Simulation summary

Crystal	Space group	Method	Remark	Maximum zone-center phonon frequency (no LO-TO splitting) [cm-1]
Co3Fe4	I4/mmm	EAM (force field)	without LO-TO splitting	285
Au2Y3Ge4	C2/m	PET-OMat-S (machine-learned potential)	without LO-TO splitting	236
PdNi2Sn4	R-3m	MACE-MPA-0 (machine-learned potential)	without LO-TO splitting	192
Ti2VC	P63/mmc	PET-OMat-S (machine-learned potential)	without LO-TO splitting	628
Cu2Pd5Sb	I4/mmm	SevenNet-0 (machine-learned potential)	doubtful: it relaxed to a cell whose proportions differ from the given one's by over 8%; without LO-TO splitting	187
Fr2AgAuCl6	I4/mmm	PBEsol	without LO-TO splitting	320
Ni6Zn2C	Fm-3m	PET-OMat-S (machine-learned potential)	without LO-TO splitting	657
Pd2Co	Immm	PBEsol	without LO-TO splitting	228
Mg2V2O7	C2/m	SevenNet-0 (machine-learned potential)	without LO-TO splitting	910
Sn2AuRh	P-3m1	PBEsol	without LO-TO splitting	211
Zn3Au2Ni	P4/mmm	PBEsol	without LO-TO splitting	217
MoW5Ta6	Immm	r2SCAN	without LO-TO splitting	224
In3Sc2Ca	P4/mmm	PET-OMAD-S (machine-learned potential)	without LO-TO splitting	188
Ru2LaGeSi	I4mm	PBEsol	without LO-TO splitting	391
Cu6Pt	I4/mmm	PBEsol	without LO-TO splitting	256
CoPt2Pd2	I4/mmm	EAM (force field)	without LO-TO splitting	242
Au2Ag3Cu2	Cmmm	PBEsol	without LO-TO splitting	241
BiY4Te3	I4/mmm	PBEsol	without LO-TO splitting	174
Co3MoTi4	P4/mmm	EAM (force field)	without LO-TO splitting	268
CaMg2Cu4	I4/mcm	PBEsol	without LO-TO splitting	300
Sc2Al3Ge2	C2/m	PBEsol	without LO-TO splitting	343
OsTaSb	F-43m	PET-MAD-S 1.6+D3(BJ) (machine-learned potential)	without LO-TO splitting	208
Pd5Sc4Y	P4/mmm	PBEsol	without LO-TO splitting	291
PbCd3S4	Cm	PBEsol	without LO-TO splitting	308
MoV2CrN4	P3m1	r2SCAN	without LO-TO splitting	669
Ga5NPAs3	Cm	PET-OMat-S+D3(BJ) (machine-learned potential)	without LO-TO splitting	550
Rb2LiIrH6	P-3m1	PBEsol	without LO-TO splitting	1983
Pd4Pt5Rh	P4/mmm	PBEsol	without LO-TO splitting	220
MgRh4Ge6	I-42m	PET-OMAD-S (machine-learned potential)	without LO-TO splitting	301
Rb2CdSnCl6	R-3	PBEsol	without LO-TO splitting	261
LaAg2Zn2	I4/mmm	MACE-MPA-0 (machine-learned potential)	without LO-TO splitting	178
Zn3Au4Y	R-3m	PET-MAD-S 1.6 (machine-learned potential)	without LO-TO splitting	172